Simulation summary

At the DFT-r2SCAN level, niobium monoxide [P-6m2, no. 187] shows a mean density of states in a window of roughly ±0.2 eV centred on EF of 0.479 states/eV per atom and an average Fermi velocity of 6.512 10⁵ m/s.

At the DFT-r2SCAN level, Ni₂AgCu₅ [Pmm2, no. 25] (-3% axial strain in the [100] direction) shows a mean density of states in a window of roughly ±0.2 eV centred on EF of 0.483 states/eV per atom, a strain-induced change in total energy of 5.728 meV per atom and an applied uniaxial stress (σ > 0 for tension) of -5.468 GPa.